First-principles data

Ca-Mg-Ni compound CaMgNi [Pnma]
functional: r2SCAN
lightness (L*): 84
a*: 0.00
CIELAB b*: 0.00
CIELAB chroma: 0.00